HSE06+SOC gives holes in scandium zirconate (Sc4Zr3O12) (P1) (remark: The holes are so heavy that they may hop rather than move in bands, which the calculation assumes) a Seebeck coefficient at 600 K (doping 1e+18 per cm³) of 775 μV/K, a Seebeck coefficient at 600 K (doping 1e+19 per cm³) of 576 μV/K, a Seebeck coefficient at 600 K (doping 1e+20 per cm³) of 378 μV/K and a Seebeck coefficient at 600 K (doping 1e+21 per cm³) of 180 μV/K. HSE06+SOC gives holes in silicon monosulfide (SiS) (Cmc2_1) a Seebeck coefficient at 600 K (doping 1e+18 per cm³) of 544 μV/K, a Seebeck coefficient at 600 K (doping 1e+19 per cm³) of 348 μV/K, a Seebeck coefficient at 600 K (doping 1e+20 per cm³) of 163 μV/K and a Seebeck coefficient at 600 K (doping 1e+21 per cm³) of 47 μV/K. r²SCAN+SOC gives conduction electrons in quartz-type boron phosphate (P3_121) a Seebeck coefficient at 600 K (doping 1e+18 per cm³) of -507 μV/K, a Seebeck coefficient at 600 K (doping 1e+19 per cm³) of -311 μV/K and a Seebeck coefficient at 600 K (doping 1e+20 per cm³) of -134 μV/K. HSE06+SOC predicts that conduction electrons in MoO12Y6 (R-3) (remark: The electrons are so heavy that they may hop rather than move in bands, which the calculation assumes) has a Seebeck coefficient at 600 K (doping 1e+18 per cm³) of -774 μV/K, a Seebeck coefficient at 600 K (doping 1e+19 per cm³) of -576 μV/K, a Seebeck coefficient at 600 K (doping 1e+20 per cm³) of -377 μV/K and a Seebeck coefficient at 600 K (doping 1e+21 per cm³) of -174 μV/K. r²SCAN+SOC predicts that electrons in TaNiP (Pnma) (remark: The undoped crystal's own electrons and holes change the coefficient by 10 μV/K or more up to 10²⁰ per cm³ at 300 K, up to 10²¹ at 600 K and up to 10²¹ at 900 K, and the second set's often at heavier doping and lower temperature too. Those values, of which some even have their sign reversed, hang on the overlap, and on giving electrons and holes the same relaxation time. r2SCAN can close a real gap. HSE06 gives these bands no gap) has a Seebeck coefficient at 600 K (doping 1e+18 per cm³) of 13 μV/K, a Seebeck coefficient at 600 K (doping 1e+19 per cm³) of 12 μV/K, a Seebeck coefficient at 600 K (doping 1e+20 per cm³) of 5 μV/K and a Seebeck coefficient at 600 K (doping 1e+21 per cm³) of -52 μV/K. HSE06+SOC predicts that holes in BiF8Ta (P2_1/m) (remark: The holes are so heavy that they may hop rather than move in bands, which the calculation assumes) has a Seebeck coefficient at 600 K (doping 1e+18 per cm³) of 792 μV/K, a Seebeck coefficient at 600 K (doping 1e+19 per cm³) of 593 μV/K, a Seebeck coefficient at 600 K (doping 1e+20 per cm³) of 395 μV/K and a Seebeck coefficient at 600 K (doping 1e+21 per cm³) of 200 μV/K. r²SCAN+SOC predicts that electrons in LiLaP4O12 (C2/c) (remark: The electrons are so heavy that they may hop rather than move in bands, which the calculation assumes) has a Seebeck coefficient at 600 K (doping 1e+18 per cm³) of -868 μV/K, a Seebeck coefficient at 600 K (doping 1e+19 per cm³) of -670 μV/K, a Seebeck coefficient at 600 K (doping 1e+20 per cm³) of -471 μV/K and a Seebeck coefficient at 600 K (doping 1e+21 per cm³) of -270 μV/K. r²SCAN+SOC gives holes in ordered Sn0.5Ge0.5PO4 (C2/m) a Seebeck coefficient at 600 K (doping 1e+18 per cm³) of 778 μV/K, a Seebeck coefficient at 600 K (doping 1e+19 per cm³) of 579 μV/K, a Seebeck coefficient at 600 K (doping 1e+20 per cm³) of 381 μV/K and a Seebeck coefficient at 600 K (doping 1e+21 per cm³) of 187 μV/K. r²SCAN+SOC gives holes in TiRuGe (Ima2) (remark: The undoped crystal's own electrons and holes change the coefficient by 10 μV/K or more up to 10²¹ per cm³ at 300 K, up to 10²¹ at 600 K and up to 10²¹ at 900 K, and the second set's often at heavier doping and lower temperature too. Those values, of which some even have their sign reversed, hang on the overlap, and on giving electrons and holes the same relaxation time. HSE06 gives these bands no gap) a Seebeck coefficient at 600 K (doping 1e+18 per cm³) of -3 μV/K, a Seebeck coefficient at 600 K (doping 1e+19 per cm³) of -3 μV/K, a Seebeck coefficient at 600 K (doping 1e+20 per cm³) of -3 μV/K and a Seebeck coefficient at 600 K (doping 1e+21 per cm³) of -2 μV/K. r²SCAN+SOC gives conduction electrons in Al2BeN4Si (I-42m) a Seebeck coefficient at 600 K (doping 1e+18 per cm³) of -481 μV/K, a Seebeck coefficient at 600 K (doping 1e+19 per cm³) of -289 μV/K and a Seebeck coefficient at 600 K (doping 1e+20 per cm³) of -142 μV/K. HSE06+SOC predicts that conduction electrons in rhombohedral barium titanate has a Seebeck coefficient at 600 K (doping 1e+18 per cm³) of -750 μV/K, a Seebeck coefficient at 600 K (doping 1e+19 per cm³) of -552 μV/K, a Seebeck coefficient at 600 K (doping 1e+20 per cm³) of -356 μV/K and a Seebeck coefficient at 600 K (doping 1e+21 per cm³) of -177 μV/K. r²SCAN+SOC gives conduction electrons in ordered In0.25Al0.75Te (P6_3mc) (remark: The undoped crystal's own electrons and holes change the coefficient by 10 μV/K or more up to 10¹⁸ per cm³ at 900 K, and the second set's often at heavier doping and lower temperature too. Those values hang on the gap, and on giving electrons and holes the same relaxation time. r2SCAN usually makes a gap too narrow. HSE06 gives these bands a gap of 1.27 eV) a Seebeck coefficient at 600 K (doping 1e+18 per cm³) of -637 μV/K, a Seebeck coefficient at 600 K (doping 1e+19 per cm³) of -440 μV/K, a Seebeck coefficient at 600 K (doping 1e+20 per cm³) of -249 μV/K and a Seebeck coefficient at 600 K (doping 1e+21 per cm³) of -96 μV/K. r²SCAN+SOC predicts that holes in F6O2SbV (P-1) (remark: The holes are so heavy that they may hop rather than move in bands, which the calculation assumes) has a Seebeck coefficient at 600 K (doping 1e+18 per cm³) of 780 μV/K, a Seebeck coefficient at 600 K (doping 1e+19 per cm³) of 582 μV/K, a Seebeck coefficient at 600 K (doping 1e+20 per cm³) of 383 μV/K and a Seebeck coefficient at 600 K (doping 1e+21 per cm³) of 176 μV/K. r²SCAN+SOC predicts that holes in Ca2O10Si2SnTi (P-1) has a Seebeck coefficient at 600 K (doping 1e+18 per cm³) of 801 μV/K, a Seebeck coefficient at 600 K (doping 1e+19 per cm³) of 603 μV/K, a Seebeck coefficient at 600 K (doping 1e+20 per cm³) of 404 μV/K and a Seebeck coefficient at 600 K (doping 1e+21 per cm³) of 204 μV/K. r²SCAN+SOC gives conduction electrons in Ag2BaSe2SiTe2 (C2) (remark: The undoped crystal's own electrons and holes change the coefficient by 10 μV/K or more up to 10¹⁸ per cm³ at 600 K and up to 10¹⁹ at 900 K, and the second set's often at heavier doping and lower temperature too. Those values hang on the gap, and on giving electrons and holes the same relaxation time. r2SCAN usually makes a gap too narrow. HSE06 gives these bands a gap of 0.93 eV) a Seebeck coefficient at 600 K (doping 1e+18 per cm³) of -457 μV/K, a Seebeck coefficient at 600 K (doping 1e+19 per cm³) of -285 μV/K, a Seebeck coefficient at 600 K (doping 1e+20 per cm³) of -117 μV/K and a Seebeck coefficient at 600 K (doping 1e+21 per cm³) of -65 μV/K. HSE06+SOC gives holes in CaCuFTe (P4/nmm) a Seebeck coefficient at 600 K (doping 1e+18 per cm³) of 595 μV/K, a Seebeck coefficient at 600 K (doping 1e+19 per cm³) of 398 μV/K, a Seebeck coefficient at 600 K (doping 1e+20 per cm³) of 218 μV/K and a Seebeck coefficient at 600 K (doping 1e+21 per cm³) of 99 μV/K. r²SCAN+SOC predicts that holes in ordered Ba1.5Ca0.5SnO3 (P-3m1) has a Seebeck coefficient at 600 K (doping 1e+18 per cm³) of 578 μV/K, a Seebeck coefficient at 600 K (doping 1e+19 per cm³) of 380 μV/K, a Seebeck coefficient at 600 K (doping 1e+20 per cm³) of 194 μV/K and a Seebeck coefficient at 600 K (doping 1e+21 per cm³) of 61 μV/K. r²SCAN+SOC gives holes in Tm2NiAs2 (P63/mmc) (remark: The undoped crystal's own electrons and holes change the coefficient by 10 μV/K or more up to 10²¹ per cm³ at 300 K, up to 10²¹ at 600 K and up to 10²¹ at 900 K, and the second set's often at heavier doping and lower temperature too. Those values, of which some even have their sign reversed, hang on the overlap, and on giving electrons and holes the same relaxation time. r2SCAN can close a real gap. In the DFT code and without spin-orbit coupling, HSE06 gives these bands no gap) a Seebeck coefficient at 600 K (doping 1e+18 per cm³) of -19 μV/K, a Seebeck coefficient at 600 K (doping 1e+19 per cm³) of -19 μV/K, a Seebeck coefficient at 600 K (doping 1e+20 per cm³) of -18 μV/K and a Seebeck coefficient at 600 K (doping 1e+21 per cm³) of -3 μV/K. r²SCAN+SOC predicts that holes in Cu2SeTe2Zr (C2/m) (remark: The undoped crystal's own electrons and holes change the coefficient by 10 μV/K or more up to 10¹⁸ per cm³ at 300 K, up to 10¹⁹ at 600 K and up to 10²⁰ at 900 K, and the second set's often at heavier doping and lower temperature too. Those values hang on the gap, and on giving electrons and holes the same relaxation time. r2SCAN usually makes a gap too narrow. HSE06 gives these bands a gap of 0.60 eV) has a Seebeck coefficient at 600 K (doping 1e+18 per cm³) of 112 μV/K, a Seebeck coefficient at 600 K (doping 1e+19 per cm³) of 224 μV/K, a Seebeck coefficient at 600 K (doping 1e+20 per cm³) of 132 μV/K and a Seebeck coefficient at 600 K (doping 1e+21 per cm³) of 61 μV/K. HSE06+SOC gives conduction electrons in N4Sr3W (Pmn2_1) a Seebeck coefficient at 600 K (doping 1e+18 per cm³) of -590 μV/K, a Seebeck coefficient at 600 K (doping 1e+19 per cm³) of -393 μV/K, a Seebeck coefficient at 600 K (doping 1e+20 per cm³) of -202 μV/K and a Seebeck coefficient at 600 K (doping 1e+21 per cm³) of -60 μV/K. r²SCAN+SOC predicts that electrons in CH4CsN3 (Pnma) has a Seebeck coefficient at 600 K (doping 1e+18 per cm³) of -747 μV/K, a Seebeck coefficient at 600 K (doping 1e+19 per cm³) of -548 μV/K, a Seebeck coefficient at 600 K (doping 1e+20 per cm³) of -349 μV/K and a Seebeck coefficient at 600 K (doping 1e+21 per cm³) of -146 μV/K. r²SCAN+SOC predicts that holes in Lu4O9Sr3 (R3) (remark: The holes are so heavy that they may hop rather than move in bands, which the calculation assumes) has a Seebeck coefficient at 600 K (doping 1e+18 per cm³) of 791 μV/K, a Seebeck coefficient at 600 K (doping 1e+19 per cm³) of 592 μV/K, a Seebeck coefficient at 600 K (doping 1e+20 per cm³) of 394 μV/K and a Seebeck coefficient at 600 K (doping 1e+21 per cm³) of 199 μV/K. HSE06+SOC predicts that holes in Ba2CaGa2As4 (C2/m) has a Seebeck coefficient at 600 K (doping 1e+18 per cm³) of 224 μV/K, a Seebeck coefficient at 600 K (doping 1e+19 per cm³) of 457 μV/K, a Seebeck coefficient at 600 K (doping 1e+20 per cm³) of 272 μV/K and a Seebeck coefficient at 600 K (doping 1e+21 per cm³) of 92 μV/K. HSE06+SOC predicts that holes in HfRu2Si (Fm-3m) has a Seebeck coefficient at 600 K (doping 1e+18 per cm³) of 446 μV/K, a Seebeck coefficient at 600 K (doping 1e+19 per cm³) of 257 μV/K and a Seebeck coefficient at 600 K (doping 1e+20 per cm³) of 106 μV/K.